At the r²SCAN level, YSc2Mg (space group P4mm, no. 99) shows a states at the Fermi level of 0.91 per eV per atom.

According to r²SCAN, the 121Sb Mössbauer parameters of ScIrSb (space group F-43m, no. 216) has an isomer shift against InSb (Sb) of 2.18 mm/s and a quadrupole coupling (Sb) of 0.00 mm/s.

According to HSE06, FeNi6Rh2 (space group C2/m, no. 12) has a calculated band gap of 0.0 eV.

At the r²SCAN level, stillwellite-type BaBPO5 shows a field gradient Vzz (Ba) of -11.2 ×10²¹ V/m², a field gradient's asymmetry (Ba) of 0.10, a quadrupole coupling size (Ba) of 64.2 MHz, a highest NQR line (Ba) of 32.1 MHz, a field gradient Vzz (B) of -0.85 ×10²¹ V/m² and a field gradient's asymmetry (B) of 0.73.

According to r2SCAN+rVV10, WMo3Te2Se2S4 (space group P3m1, no. 156) (remark: metallic, and in good metals electrons carry most of the heat) has a bulk over shear modulus of 1.49, a longitudinal sound speed of 3.82 km/s, a transverse sound speed of 2.28 km/s, a mean sound speed of 2.52 km/s, a Debye temperature of 275 K and a minimum lattice thermal conductivity of 0.62 W/(m K).

At the r²SCAN level, TiTa2Ir (space group Ama2, no. 40) shows a resistivity times mean free path along worst axis of 14.9 ×10⁻¹⁶ Ω m².

At the r²SCAN level, Sr2Pd2Pt (space group Immm) shows a plasma frequency of 2.89 eV, a rms Fermi velocity of 5.28 ×10⁵ m/s, a resistivity times mean free path of 33.0 ×10⁻¹⁶ Ω m², a lowest plasma frequency of 2.31 eV, a highest plasma frequency of 3.38 eV and a resistivity times mean free path along best axis of 24.4 ×10⁻¹⁶ Ω m².

At the HSE06 level, GdYCu2O2Te2 (space group P4mm, no. 99) shows a calculated band gap of 2.1 eV.

According to r²SCAN, Mg2AgBi (space group P4/mmm, no. 123) has an interband ε2 (3 eV) of 14 and an interband ε2 (5 eV) of 4.1.

At the r²SCAN level, La3CoGa10 (space group Pmmm) shows a resistivity times mean free path along worst axis of 73.7 ×10⁻¹⁶ Ω m².

At the r2SCAN+rVV10 level, C16H24N6O6S2 (space group P-1) shows an electrons per atom (filled shells, N 2p) of 4.2, a band centre from the valence band top (filled shells, N 2p) of -5.19 eV, an electrons per atom (filled shells, S 3p) of 1.5 and a band centre from the valence band top (filled shells, S 3p) of -6.55 eV.

According to r²SCAN, Ba6EuCl2F12 (space group P-6) has a mean Bader basin volume (Ba) of 23.4 Å³, a mean Bader basin volume (Eu) of 18.7 Å³, a mean Bader basin volume (Cl) of 31.0 Å³ and a mean Bader basin volume (F) of 14.8 Å³.

At the r2SCAN+rVV10 shifted to the HSE06 gap level, K3Y3ZrSe8 (space group R-3m, no. 166) shows a refractive index at 589 nm (across c) of 2.68 and a refractive index at 589 nm (along c) of 2.37.

At the r2SCAN+U level, CdFeF5 (space group C2/c) shows a hole mass (normal to the bc plane) of 0.78 m_e, a hole mass (along b) of 3.2 m_e and a hole mass (along c) of 9.2 m_e.

At the r2SCAN+rVV10 level, Mg2Ga2Te2S3 (space group P-3m1) shows an electron density of states mass of 0.73 m_e, an effective density of conduction states at 300 K of 1.6e+19 per cm³, a distance to the next conduction band of 0.64 eV, a hole mass of 0.69 m_e, a hole density of states mass of 1.4 m_e and an effective density of valence states at 300 K of 4.1e+19 per cm³.

At the r²SCAN level, Mg2Pd5Ag (space group Pbam, no. 55) shows a resistivity times mean free path along worst axis of 13.3 ×10⁻¹⁶ Ω m².